Simulation summary

When Se substituting for P (next to 4 Ga) in Ga4Al2P3As3 (P-4m2) (8.33% Se) is calculated with HSE06 hybrid DFT, the theoretical widest gap near the Fermi level is 1.807 eV and the theoretical gap between filled and empty levels is 0.000 eV. We ran DFT (PBEsol) on a Te(001) slab (Pm-3m) (slab thickness = 9.5 Å) and found that its work function is 4.59 eV. Experiment gives Te (P3121) a work function of 4.7 eV (contact potential). We ran HSE06 hybrid DFT on ordered In0.25Al0.25Ga0.5P0.75Sb0.25 (Pm) and found that its mean electron effective mass is 0.16 m_e. When Al2Ga4Te3S3 (Cm) is calculated with r²SCAN+D3(BJ), the mean electron effective mass is 0.31 m_e. When an isolated sheet of V2MnBr6 (C2/m) (layer number N = 1) is calculated with PBEsol+SOC (remark: not the ground state), the net magnetic moment is 1.22 μB/atom. We ran HSE06 hybrid DFT on the (010) surface of In4NP2As (Cm) (10.1 Å film) and found that its theoretical band gap is 1.15 eV. We ran r2SCAN meta-GGA on Zr3Ta3Al2C4 (P3m1) and found that its lattice constant a is 3.210 Å and its lattice constant c is 19.38 Å. When HfTa4C4 (I4/m) is calculated with r2SCAN meta-GGA, the density of states within about 0.4 eV of the Fermi level is 0.372 states/eV per atom. We ran SCAN+rVV10 on a neutral tellurium-site vacancy (site 3 of 4) in MgCd5S2Te4 (Cm) (24-atom simulation cell) and found that its theoretical widest gap near the Fermi level is 1.029 eV and its theoretical gap between filled and empty levels is 1.029 eV. We ran DFT-LDA on a Mg4Ga2N(110) slab (I41/amd) (slab thickness = 7.5 Å) (remark: doubtful) and found that its density of states within about 0.2 eV of the Fermi level is 0.418 states/eV per atom. When a BeZn3Te4(100) slab (I-42m) (slab thickness = 8.9 Å) is calculated with HSE06 hybrid DFT, the surface energy is 0.85 J/m2. We ran DFT-LDA on substitutional phosphorus on the oxygen site (site 4 of 4) in beta-Li3TaO4 (C2/c) (on 1 of 16 sublattice sites) and found that its net spin moment of the cell is 0.958 μB and its largest spin moment on one atom is 0.556 μB. We ran r2SCAN meta-GGA on a neutral H interstitial in YbAl2Si2 (P-3m1) (30-atom cell, from the pure elements) and found that its formation energy is 0.47 eV. We ran r²SCAN+SOC on a neutral silver-site vacancy (site 3 of 3) in Pd2Ag5 (C2/m) (28-atom simulation cell) and found that its density of states within about 0.4 eV of the Fermi level is 0.264 states/eV per atom. We ran mBEEF on a NaAlPo2(101) slab (I4/mcm) (slab thickness = 10.7 Å) and found that its theoretical band gap is 1.41 eV. When Pd3Zn2O8 (C2/m) is calculated with DFT (PBEsol), the volume is 11.2 Å³/atom. We ran HSE06 hybrid DFT on the (110) surface of InAlAsSb (Pmn21) (15.0 Å film) and found that its theoretical band gap is 1.53 eV. We ran DFT (PBEsol) on Cs2CaZn2S4 (C2/m) and found that its volume is 25.6 Å³/atom. When substitutional platinum on the magnesium site in chalcopyrite MgGeAs2 (on 1 of 8 sublattice sites) is calculated with r²SCAN+rVV10+SOC (remark: doubtful: it includes the strain energy of another functional's geometry), the substitution energy is 1.72 eV. We ran r2SCAN meta-GGA on substitutional manganese on the silicon site (site 2 of 5) in 15R-SiC (on 1 of 20 sublattice sites) and found that its net spin moment of the cell is 3 μB and its largest spin moment on one atom is 2.865 μB. We ran DFT (PBEsol) on a Cd2HgSeTe2(010) slab (Cmc21) (slab thickness = 11.7 Å) and found that its surface energy is 0.21 J/m2. When PdCu6 (R-3m) is calculated with rMS-RPBEl, the density of states within about 0.4 eV of the Fermi level is 0.304 states/eV per atom. We ran SevenNet-l3i5 (machine-learned potential) on Co4CuAl5 (C2/m) and found that its volume is 12.0 Å³/atom. When In substituting for Ti in a sheet of TiPtSe4 (1 in 6) is calculated with r²SCAN+SOC (remark: doubtful: it includes the strain energy of another functional's geometry), the substitution energy is 2.98 eV. When a neutral oxygen interstitial in Ca2MnSnSe4 (P2/m) (supercell size: 32 atoms, reference: pure elements) is calculated with r2SCAN meta-GGA, the formation energy is -1.05 eV. We ran DFT (PBEsol) on D019 Fe3Ga and found that its density of states within about 0.4 eV of the Fermi level is 0.831 states/eV per atom, its spin polarisation near the Fermi level is -1.26 % and its largest spin moment on one atom is 2.171 μB. In experiments on Fe3Ga (Fm-3m), the ordered moment is 1.5 μB (for Fe, 298 K, site A). We ran HSE06 hybrid DFT on a LaPd5Ag2(100) slab (I4/mmm) (slab thickness = 4.2 Å) and found that its density of states within about 0.2 eV of the Fermi level is 0.220 states/eV per atom. We ran PBEsol+DMFT on substitutional sodium on the lithium site in LiFeTi2O6 (R3) (on 1 of 4 sublattice sites) (remark: not the ground state) and found that its largest lasting moment of a d shell in the paramagnet is 4.668 μB and its largest instantaneous moment of a d shell is 4.701 μB. When the (100) surface of LaIrSn3 (I4mm) (9.5 Å film) is calculated with r2SCAN meta-GGA, the theoretical band gap is 0.00 eV. We ran r²SCAN+D3(BJ)-ATM on the (0001) surface of Mg3YZn3 (P63/m) (6.8 Å film) and found that its work function is 3.86 eV. We ran DFT (PBEsol) on a Hg2ZnSTe2(11-20) slab (P3m1) (slab thickness = 8.7 Å) and found that its theoretical smallest direct gap is 0.930 eV. We ran vdW-DF3-opt2 on a neutral tantalum antisite on the hafnium site (next to 6 Te) in Hf2TaSe3Te3 (P3m1) (supercell size: 36 atoms, reference: pure elements) (remark: doubtful: it includes the strain energy of another functional's geometry) and found that its formation energy is 1.43 eV.